First-principles data

rhombohedral Zr₂PCl₂ in R-3m by r2SCAN+rVV10 => ħω_p,max − ħω_p,min 4.85 eV
SrTe2Cl in Cmcm by r2SCAN+rVV10 => ħω_p,max − ħω_p,min 7.89 eV
monoclinic Ni₄Bi₁₃I₆ in P2/m by r2SCAN+rVV10 => ħω_p,max − ħω_p,min 3.55 eV
rhombohedral Sr₂Ni₅Ge₃ in R-3m by derived from a sum over the Fermi surface (r2SCAN on LDA's structure, without spin-orbit coupling) => ħω_p,max − ħω_p,min 5.49 eV
trigonal InNb₆Se₂S₆ in P-3 by r2SCAN+rVV10 => ħω_p,max − ħω_p,min 3.91 eV
rhombohedral Al₈C₃N₄ in R-3m by r2SCAN+rVV10 => ħω_p,max − ħω_p,min 2.40 eV
hexagonal Lu₄PbC₂Sb in P6₃/mmc by r2SCAN+rVV10 => ħω_p,max − ħω_p,min 5.25 eV
orthorhombic Sr₅In₄N₂ in Immm by r2SCAN+rVV10 => ħω_p,max − ħω_p,min 4.64 eV